tetragonal ordered Hf0.5Ti0.5O2 (I4_1/a, No. 88); HSEsol (remark: doubtful: it includes the strain energy of another functional's geometry); energy of mixing from HfO2 and TiO2 in the P42/nmc structure: -63.22 meV/atom